DFT results

Within DFT-PBEsol, Fr2Ni2Br3Cl3 (R-3m) (on the lattice of Fr2Pd2Br3Cl3) is found to have a net magnetic moment of 0.08 μB/atom.
Within DFT-PBEsol, hexagonal GaInS3 (P6_1) (-1.5% uniaxial deformation along [0001]) is found to have a mean electron effective mass of 0.21 m_e.